Computed values

compound  case  method  remark  Mo-H distance at the transition state (a bond that the reaction forms) [Å]  Mo-C distance at the transition state (a bond that the reaction breaks) [Å]  lower bound on the transition state's imaginary frequency [cm-1]
TiN(111), with a full layer of O in the places of the next N, and H on one O in three, carrying the product of Mo(CO)6 → Mo(CO)5* + CO  reaction Mo(CO)5* + H2 → Mo(CO)4(H2)* + CO, 0.93 nm² cell  r2SCAN+rVV10  the precursor's own reaction is doubtful; the saddle may be that of another motion  3.22  3.80  78